Formula; Symmetry; System; experiment; Method; Remark; Result
ordered Zn₀.₄Hg₀.₆Te; I4̄m2, tetragonal; -; -; DFT (r2SCAN); -; "mass density 6.989 g/cm3; average nearest-neighbor distance ⟨d_NN⟩ 2.735 angstrom; cell length a 4.504 angstrom; lattice parameter c 32.11 angstrom; mean Zn-site bond distance (CN = 4) 2.674 angstrom"
YGaSe3; P3m1; on the lattice of YInSe3; -; r2SCAN+rVV10; -; calculated direct band gap 0.270 eV
Mg₃SSe₂; Immm, orthorhombic; pressure: 10 GPa; -; DD-RSH-CAM; -; calculated VBM–CBM gap 3.39 eV
HfSSe; P3m1, trigonal; -; -; rVV10; without LO-TO splitting; highest optical phonon frequency at Γ 359 1/cm
AgCN; P6mm; -; -; r2SCAN+D3(BJ); doubtful: it relaxed to a cell whose proportions differ from the given one's by over 8%; directionally averaged hole effective mass (harmonic mean) 1.272 m_0
Ga₂Zn₂Ba₂Sr; R3̄m, rhombohedral; -; -; DFT (PBEsol); -; "near-Fermi-level density of states (DOS, window half-width ≈ 0.2 eV) 0.894 states/eV per atom; G_H 9.38 GPa; E_VRH 23.93 GPa; elastic stiffness c11 49.17 GPa; elastic stiffness c12 5.19 GPa; elastic stiffness c13 12.65 GPa"
V₃B₄; Immm, orthorhombic; -; -; MS2; -; near-Fermi-level density of states (DOS, window half-width ≈ 0.2 eV) 0.394 states/eV per atom
C; Fd-3m; -2.4% uniaxial strain along [111]; unstrained C (diamond, Fd-3m): smallest direct gap = 7.02 eV (single crystal, 295 K, type IIb, optical); DD-r2SCANH; -; calculated direct band gap 7.024 eV